Calculated properties

crystal & space group & functional & binding energy of chains [meV/Å] \\
\hline
Tl2NiSe2 & Pbam & r2SCAN+rVV10 & 549 \\
SnBrF & Pnma & r2SCAN+rVV10 & 294 \\